DFT results

| formula | space group | case | method | largest shift of a host atom [Å] |
|---|---|---|---|---|
| ZnTe | F-43m | neutral H interstitial, 32-atom cell | DFT (PBEsol) | 0.997 |
| Sc2InAlO6 | R3 | neutral O interstitial, 40-atom cell | DFT (PBE) | 0.644 |